Calculations on the (010) surface plane of Mg6SSe5 (space group C2/m) (5.7 Å thick film) with PBEsol yield a surface energy per unit area of 0.9 J m-2.
Calculations on the (010) surface plane of SSb2W (space group C2/m) (6.4 Å thick film) with HSE06 (remark: doubtful: it includes the strain energy of another functional's geometry) yield a surface energy per unit area of 0.9 J m-2.
Calculations on the (11-20) surface plane of Fe3MnNi (space group R3m) (8.5 Å thick film) with PET-OMat-S (machine-learned potential) yield a surface energy per unit area of 2.5 J m-2.
With PBEsol, we obtain for the (100) surface of YSc2N3 (space group Cmcm) (5.7 Å film) a surface energy per unit area of 1.6 J m-2.
Calculations on the (110) surface plane of In2NiPd (space group Fm-3m) (4.5 Å thick film) with MACE-MPA-0 (machine-learned potential) yield a surface energy per unit area of 0.7 J m-2.
With optB86b-vdW, we obtain for the (100) surface of WNi3 (space group I4/mmm) (5.3 Å film) (remark: doubtful: it includes the strain energy of another functional's geometry) a surface energy per unit area of 3.1 J m-2.
With r2SCAN, we obtain for the (10-11) surface plane of hexagonal O3TiZn (12.5 Å thick film) a surface energy per unit area of 1.3 J m-2.
With r2SCAN, we obtain for the (010) surface of ZrCoGe (space group Pnma) (3.9 Å film) a surface energy per unit area of 2.1 J m-2.